DFT results

## Cu5 Zn12 Zr2 (space group R-3m, no. 166)
r2SCAN results
CIELAB lightness L*: 78
CIE a*: 1
CIELAB yellow-blue coordinate b*: 12
colour coordinate C* (CIELAB): 12